First-principles data

## strontium silver fluoride SrAg6F8 in R-3
r2SCAN with spin–orbit coupling results
remark: The undoped crystal's own electrons and holes change the coefficient by 10 μV/K or more up to 10¹⁸ per cm³ at 600 K and up to 10¹⁹ at 900 K, and the second set's often at heavier doping and lower temperature too. Those values, of which some even have their sign reversed, hang on the gap, and on giving electrons and holes the same relaxation time. r2SCAN usually makes a gap too narrow. HSE06 gives these bands a gap of 2.39 eV; The holes are so heavy that they may hop rather than move in bands, which the calculation assumes
intrinsic Seebeck coefficient along the a axis at 600 K: -913 μV K⁻¹
intrinsic c-axis thermopower at 600 K: -928 μV K⁻¹

## AgV3O8 in P21/m
HSE06 with spin–orbit coupling results
undoped thermopower at 900 K with ∇T along the direction of best electrical conduction: -1173 μV K⁻¹
thermopower S at 900 K (undoped, direction of second-highest electrical conductivity): 1237 μV K⁻¹
zero-doping Seebeck coefficient at 900 K in the third most conductive principal direction: 597 μV K⁻¹

## thallium lead iodide (TlPbI3) in Cmcm
HSE06 with spin–orbit coupling results
intrinsic Seebeck coefficient along the a axis at 900 K: -895 μV K⁻¹
Seebeck tensor component S_bb at 900 K without doping: -738 μV K⁻¹
intrinsic c-axis thermopower at 900 K: -350 μV K⁻¹

## Rh2Se3 in Pbcn
r2SCAN with spin–orbit coupling results
remark: The undoped crystal's own electrons and holes change the coefficient by 10 μV/K or more up to 10²⁰ per cm³ at 300 K, up to 10²⁰ at 600 K and up to 10²¹ at 900 K, and the second set's often at heavier doping and lower temperature too. Those values, of which some even have their sign reversed, hang on the overlap, and on giving electrons and holes the same relaxation time. r2SCAN can close a real gap
intrinsic c-axis thermopower at 900 K: -9 μV K⁻¹